Computed values

Within HSE06, a phosphorus substitutional on arsenic (P_As) in AsCsZn (#12) (sublattice concentration 1/12) is found to have a substitutional energy of 0.18 eV.
Y3Ag2In (P4/mmm) was studied in HSE06, where its computed bandgap equals 0.00 eV.
Within HISS, a BiNiSe(001) slab (#198) (6.1-Å-thick slab) is found to have a computed minimum direct band gap of 0.659 eV.
A neutral hydrogen-site vacancy (V_H) in a sheet of H2LiN (48-site supercell) was studied in LAK (remark: doubtful: the result may have an error that comes from the set-up or the analysis), where its largest local spin magnetic moment μ_spin equals 0.614 μB.
A neutral thallium-site vacancy (V_Tl) (site 2 of 2) in FrInTl2 (#11) (32-site supercell) was studied in PBEsol, where its avg. 1NN radial relaxation around the defect (+ outward, − inward) equals -0.254 Å and its maximum atomic displacement in the host lattice equals 1.362 Å.
Within r2SCAN, ordered Hf0.2Zr0.8C (#12) is found to have a lattice constant a of 5.752 Å, a unit-cell parameter b of 3.321 Å and a unit cell dimension c of 13.70 Å.
Within LAK, the (010) surface of SiSn (Pnnm) (12.7 Å film, hydrogen-capped) is found to have an E_vac − E_CBM of 3.25 eV.
Within r2SCAN, a Co4MgSn6(001) slab (#121) (9.3-Å-thick slab) is found to have a DOS within ~0.2 eV of EF of 0.456 states/eV per atom.
Within PBEsol, the (001) surface of La2CrO6 (C2/c) (12.0 Å film) is found to have an E_vac − E_CBM of 3.33 eV.
Within PBEsol, a sheet of ScGe2Sb3Te8 (Cm) (2 layers) is found to have a computed bandgap of 0.00 eV.
an ordered Ga0.8Al0.2P0.6As0.4(11-20) slab (#160) (5.9-Å-thick slab) was studied in r²SCAN+SOC (remark: doubtful: it includes the strain energy of another functional's geometry), where its surface formation energy equals 0.89 J/m².
A tin substitutional on silicon (Sn_Si) in Al2Si2Sr3 (#71) (25% Sn doping) was studied in LDA, where its DOS within ~0.4 eV of EF equals 0.372 states/eV per atom.
B2Ni5Y (#71) was studied in HSE06, where its DOS within ~0.4 eV of EF equals 0.347 states/eV per atom.
A neutral chromium-site vacancy (v_Cr) (site 1 of 3) in AlCr7Ta3V (#156) (relative to the pure elements, supercell of 36 atoms) was studied in LDA (remark: doubtful: it includes the strain energy of another functional's geometry), where its E_f equals 3.11 eV.
PaCl4 (I41/amd) was studied in PBEsol+SOC (remark: doubtful), where its magnetic moment equals 0.10 μB per atom.
an AsGe2Pd6(10-10) slab (#189) (5.9-Å-thick slab) was studied in rev-vdW-DF2, where its workfunction equals 4.71 eV.
Within HSE06+D3(BJ), S substituting for Br in ScIBr (P21/m) (1 in 8) (remark: doubtful: the cells may differ in a second way, such as a distortion that only some of them made, so their differences needn't come from the stated change) is found to have a substitutional energy of -1.33 eV.
L12 TiCo3 (Pm-3m) was studied in r²SCAN+rVV10 (remark: doubtful), where its DOS within ~0.2 eV of EF equals 0.816 states/eV per atom, its Fermi velocity averaged over the Fermi surface equals 2.817 10⁵ m/s, its spin polarization near EF equals -92.72 % and its largest local spin magnetic moment μ_spin equals 1.286 μB.
a Cu2SeSnTe3Zn(010) slab (#8) (12.7-Å-thick slab) was studied in r²SCAN+D3(BJ)-ATM, where its ionization potential equals 4.90 eV.
an Al3Sc5(100) slab (#139) (6.5-Å-thick slab) was studied in HSE06, where its DOS within ~0.2 eV of EF equals 0.953 states/eV per atom.
Within PBEsol, Br5NiRb2 (#107) is found to have a heat of formation of -1.18 eV atom⁻¹.
A two-dimensional crystal of S5TeZr3 (#157) (1 monolayer) was studied in HISS, where its computed bandgap equals 1.86 eV.
A sheet of Sb6S4Te5 (Cm) (2 layers) was studied in PET-MAD-S 1.6+D3(BJ) (machine-learned potential), where its cleavage energy equals 0.35 J/m².
A neutral zinc-on-cadmium antisite (Zn_Cd) (site 1 of 2) in Cd2MgSe6Zn3 (#8) (36-site supercell) was studied in r2SCAN, where its computed largest energy gap near the Fermi level equals 1.670 eV and its computed HOMO-LUMO energy gap ΔEHL equals 1.670 eV.